Computed values

oxygen vacancy near the SiO2/Ge(001) interface, 0.5 Å into the amorphous SiO2 from interface 1, total charge 0, reaction: Si-Ge + H2O → Si-OH + H-Ge by r2SCAN+rVV10 (remark: one path at one site in one model; may include a change elsewhere in the stack; more than one step, with one saddle converged; not checked against measurements) -> barrier for the forward reaction 1.06 eV, reverse activation energy 1.33 eV
an intermediate of the gas-phase ligand exchange ReF6 + AlH3 → ReHF5 + AlH2F, doublet, with both the old and the new bonds by ωB97X-D3(BJ) -> length of the Re–F bond that is cleaved in the reaction 2.15 angstrom, Mayer bond order of the Re–F bond broken in the reaction 0.37, length of the Al–H bond that is cleaved in the reaction 1.82 angstrom, Mayer bond order of the Al–H bond broken in the reaction 0.24, d(Re–H) for the bond formed by the reaction 1.71 angstrom, Mayer bond order of the Re–H bond formed in the reaction 0.69
V monomer on bare GaN(10-10) by r2SCAN+rVV10 (remark: this method missed its lab check on metal adatoms; a lower site may have been missed; the adatom is metastable, as it's lower once it enters or rearranges the surface; functionals disagree on its spin) -> E_ad, free-atom reference (negative for exothermic adsorption) -3.540 eV
wz-GaN:Zn,Ge with 25% Zn and 25% Ge as percentages of all cation sites, cell relaxed to zero stress, single Ga24Zn12Ge12N48 SQS, all units switched together via the layered hexagonal phase by HSE06 on r2SCAN+rVV10 geometries (remark: not checked against measurements) -> energy barrier to polarisation reversal, ΔE_b 461.4 meV per formula unit
aqueous reaction between the HF2⁻ anion and SiF3-CH2CH2SiH3 (a cluster analogue of SiC or SiCO) that breaks the Si–C linkage, 1 M etchant, 3 more waters treated explicitly, associative channel by r2SCAN-D4/SMD//B3LYP-D4 (remark: this method missed its lab check) -> Gibbs free energy of the product complex relative to the separated reactants at 25 °C -103.9 kJ mol⁻¹
AgTaO3 in its perovskite form, space group R-3c, zero stress, pseudocubic axes with a ≤ b ≤ c by DFT-PBEsol (remark: the same calculation in r2SCAN+rVV10 missed its lab check; the soft mode is very sensitive to the pseudopotentials) -> fraction of the a-axis ionic permittivity due to the soft mode 0.42, proportion of the ionic dielectric response along b arising from the soft phonon 0.42, ratio of the soft-mode dielectric strength to the ionic permittivity along c 0.42
OH⁻ attack on the Si-Si bond of Si(NH2)3-SiH3 in water (cluster model of silicon-rich silicon nitride), 1 M etchant, 3 more waters treated explicitly, associative channel by LC-ωPBE-D3(BJ)/SMD//B3LYP-D4 (remark: this method missed its lab check) -> Gibbs free energy of the product complex relative to the separated reactants at 25 °C -85.8 kJ mol⁻¹
dissociation of adsorbed AlH into adsorbed Al and adsorbed H on Al/Ru-terminated RuAl(110) by rev-vdW-DF2 (remark: this method missed its lab check) -> E_TS − E_IS, with the adsorbed reactant as initial state 0.02 eV
anatase TiO2 co-doped with 1 B substituting for Ti and 1 interstitial H per 16 formula units, space group P1, lowest-energy configuration sampled, fully relaxed at zero pressure, a ≤ b in the parent anatase frame, single domain, strain held fixed, 0 K by DFT (LDA) (remark: the same calculation in r2SCAN+rVV10 missed its lab check) -> a-axis large-signal dielectric constant κ for a ±1 MV/cm field swing 48.7, field-induced polarization along a at 1 MV/cm 4.23 μC/cm², stored energy density at 1 MV/cm along a 2.11 J/cm³
CoSi (P213), freestanding (100) thin film (t = 1.1 nm), 20 atomic planes, top and bottom Co/Si-terminated and truncated 0.87 Å above the next Co/Si plane, ordered Cl adatoms on the top face at a coverage of 5.2 nm⁻², 300 K, in-plane transport along the less conducting <100> axis by PBEsol + non-self-consistent spin-orbit coupling on rescaled r2SCAN geometries (remark: not checked against measurements; functionals differ widely on its moments) -> conductance per unit width in the ballistic limit (Fermi energy shifted by -0.2 eV) 3.22 G₀/nm, conductance per unit width in the ballistic limit (Fermi energy shifted by -0.1 eV) 3.39 G₀/nm, conductance per unit width in the ballistic limit (Fermi energy shifted by +0.1 eV) 3.13 G₀/nm, conductance per unit width in the ballistic limit (Fermi energy shifted by +0.2 eV) 2.51 G₀/nm
W (Pm-3n), zirconium diffusion by exchange with a vacancy, on the W sublattice, in a pair with one W vacancy by optB86b-vdW on r2SCAN geometries (remark: the same calculation in r2SCAN missed its lab check on differences between solutes) -> intrinsic diffusion activation energy (equilibrium vacancies) 6.49 eV, E_a for diffusion at constant c_v 2.88 eV
Mo (Im-3m), random distribution of Ga on the Mo sublattice, 12.0 for every 100 atomic sites of the perfect crystal by DFT-PBEsol -> atomic RMSD from ideal lattice sites 0.05 angstrom, peak principal strain w.r.t. the perfect crystal of equal volume, any cell, error up to 2 percentage points 0.2 %
clean rutile SnO2(110) surface, F atom (in F5Mo; bonded to Mo, and to Sn of the surface) of reacted MoF6 (split into F5Mo (on O and Sn) and F (on Sn)), surface coverage 0.78 nm⁻² by r2SCAN on r2SCAN+rVV10 geometries (remark: other products may be lower) -> ground-state partial charge on F from Bader analysis -0.71 e
substitutional nitrogen (N_O) near the interface in an amorphous Al2O3-on-InGa3Zn2O8 stack, both layers amorphous, 1.8 Å from interface 1 in a-Al2O3, coordinated by 2 Al and 1 Ga by TASK (remark: one site in one model; the same calculation in HSE06 missed its lab check) -> spacing of the (q/q−1) and (q+1/q) charge transition levels, U_eff = ε(q/q−1) − ε(q+1/q), at q = 0 0.98 eV
clean Rh(111) single-crystal surface, ordered monolayer of the phosphonic acid C6H7O3P (R-PO(OH)2 → RPO3* + H2, R = phenyl), 3.22 molecules per square nanometre, with 1 in the computational cell by r2SCAN+rVV10 on rev-vdW-DF2 geometries (remark: not checked against measurements) -> monolayer formation energy per molecule from the uncoated substrate and the vapor (negative values favorable) -1.37 eV, work function of the bare surface 5.25 eV
MgO, Ti(Mg)-Sc(Mg) complex, charge +1, spin 1, about C2v symmetry, nucleus: O with 5 Mg at 2.08 to 2.12 Å and 1 Ti at 2.16 Å, 2.16 Å from the atom with the most spin, mean of 2 alike by r2SCAN on HSE06 geometries -> Voronoi atomic spin population ρ 0.036 electrons